crystal  symmetry  system  theory  remark  result
MgZn5O6  C2/m  neutral O vacancy (next to 6 Zn), 36-atom cell, from the pure elements  GGA-PBEsol  -  formation energy 4.16 eV
TiVCrMn  P4mm  iron-for-manganese substitution, 1 in 8  GGA-PBEsol  -  density of states within about 0.4 eV of the Fermi level 1.052 states/eV per atom
Pb8S5Se3  Pmm2  neutral vacancy on the lead sublattice (site 2 of 8), 32-atom cell, from the pure elements  PET-OMat-S (machine-learned potential)  -  formation energy 1.85 eV
Y5PdIn4  P4/mmm  (110) facet, 9.9 Å film  r²SCAN  -  surface energy 0.95 J/m2
Sc6SeS5  C2/m  (010) facet, 5.5 Å film  SG4  -  work function 2.77 eV
Mo2Cr  P-3m1  (0001) facet, 5.3 Å film  LDA  -  density of states within about 0.2 eV of the Fermi level 1.169 states/eV per atom
CuAl4  R-3m  (10-11) facet, 7.3 Å film  HISS  -  work function 4.42 eV
FePt4PdP  P4/mmm  neutral Pt-on-Pd antisite, 28-atom cell, from the pure elements  GGA-PBEsol  not the ground state  formation energy 0.03 eV
Zr8C5N3  R-3m  B substituting for C (site 2 of 3), 1 in 10  r2SCAN+SOC  -  substitution energy 1.03 eV
Ta5BGe3  P6_3/mcm  neutral vacancy on the tantalum sublattice (17-fold site), 36-atom cell  SOGGA  -  density of states within about 0.4 eV of the Fermi level 0.410 states/eV per atom
Nb4Ru8Li3In  Pm-3m  -  PET-MAD-S 1.6 (machine-learned potential)  -  formation energy -0.25 eV/atom
TiMnRhCo  F-43m  -  r²SCAN  doubtful: it includes the strain energy of another functional's geometry  formation energy -0.55 eV/atom
LaGaAl  P63/mmc  Pb substituting for Ga, 1 in 8  GGA-PBEsol  -  density of states within about 0.4 eV of the Fermi level 0.625 states/eV per atom
Sc2RhGa8  P4/mmm  neutral vacancy on the scandium sublattice, 33-atom cell, from the pure elements  GGA-PBEsol  doubtful: it relaxed to a cell whose proportions differ from the given one's by over 8%  formation energy 2.54 eV
Y2NiZnO6  R-3  (11-20) facet, 10.9 Å film  HSE06  -  mean distance to the nearest neighbour 1.932 Å; distance between the film's outermost nuclei 10.07 Å; shortest distance between two atoms 1.769 Å
NaFeSO4F  P-1  nitrogen-for-oxygen substitution (site 4 of 4), 1 in 16  r²SCAN  -  lattice constant a 5.404 Å; lattice constant b 5.451 Å; lattice constant c 7.188 Å; mean distance from the doped site to its nearest neighbour 1.504 Å; change in volume per atom -1.285 %
Sc5CuS8  F-43m  neutral Cu-on-S antisite (next to 4 Sc), 28-atom cell, from the pure elements  GGA-PBEsol  -  formation energy 5.05 eV
Nb3B4  Immm  (100) facet, 7.8 Å film  WC  -  density of states within about 0.2 eV of the Fermi level 0.304 states/eV per atom
α-Ta5Si3  -  -  r²SCAN  -  density of states within about 0.4 eV of the Fermi level 0.350 states/eV per atom
LaPt2B2C  I4/mmm  N substituting for C, 1 in 5  r2SCAN+SOC  doubtful: it includes the strain energy of another functional's geometry  substitution energy -1.79 eV
TaNbMo5P7  P3m1  chlorine-for-phosphorus substitution (site 2 of 7), 1 in 21  GGA-PBEsol  -  substitution energy 2.29 eV
LaRhGa  -  (10-10) film, about 12 Å thick (on the ordered crystal's own axes)  r²SCAN  -  work function 2.53 eV
La3In2Ge  P-3m1  (10-10) surface, 4.7 Å film  AM05  -  work function 2.72 eV
Zr3Pt2AuAl3  P-62m  (10-10) facet, 11.8 Å film  SOGGA  -  computed band gap 0.00 eV
La2Cu3Al  P63/mmc  neutral Cu vacancy, 36-atom cell  r²SCAN  -  mean outward shift of the defect site's first shell of neighbours 0.019 Å; largest shift of a host atom 0.247 Å
Mg3Y3Zn2Al  -  (10-10) film, about 13 Å thick (on the ordered crystal's own axes), with La for the outermost Y  HSE06  doubtful: the cells may differ in a second way, such as a distortion that only some of them made, so their differences needn't come from the stated change  work function 2.69 eV
CaAgF3  R3c  neutral vacancy on the calcium sublattice, 30-atom cell, from the pure elements  HSE06  doubtful: it includes the strain energy of another functional's geometry  formation energy 11.25 eV
La2Y3LuO9  P3m1  neutral interstitial hydrogen atom, 45-atom cell, from the pure elements  GGA-PBEsol  -  formation energy 2.01 eV
CoBiAsO5  P-1  antimony-for-bismuth substitution, 1 in 4  HSE06  -  computed widest gap near the Fermi level 3.871 eV; computed gap between filled and empty levels 3.871 eV; net spin moment of the cell 12 μB; largest spin moment on one atom 2.698 μB
Ga2Al2NP3  P1  neutral Ga vacancy (next to 1 N), 32-atom cell  r²SCAN  doubtful: the result may have an error that comes from the set-up or the analysis  mean outward shift of the defect site's first shell of neighbours 0.246 Å
LaAs2  P2_1/c  (001) facet, 20.3 Å film  r²SCAN  -  ionization potential 3.65 eV
GdIrIn  P31m  platinum-for-iridium substitution (next to 6 Gd and 3 In), 1 in 9  r²SCAN  -  substitution energy -1.01 eV